Computed values

When the band of the O-H stretch of OH bonded to Si (3 modes per cell) at the reacting site after the step Hf-O-H* + ZrCl4 → Hf-O-ZrCl3* + HCl (earlier: HfCl4 binds at O-H and loses Cl as HCl, then H2O replaces the grafted group's Cl with OH, releasing HCl (three times)) on α-cristobalite SiO2(101) with a single-silanol density of 4.9 nm⁻² (lateral cell size 1.6 nm²) is calculated with rev-vdW-DF2 (remark: not checked against measurements; the product may have lower forms), the infrared intensity (per cell, field normal to the surface) is 25 km/mol.

When the band of the bend of SiH bonded to three Si (4 modes per cell) at the reacting site before the step H* + H* → H2(g) (at the two atoms of one dimer (Si-H and Si-H)) on otherwise pristine 2×1-reconstructed silicon (001) surface (lateral cell size 2.4 nm²) is calculated with DFT-PBEsol (remark: not checked against measurements; rough, from few k-points), the infrared intensity (per cell, summed over both in-plane directions) is 1300 km/mol.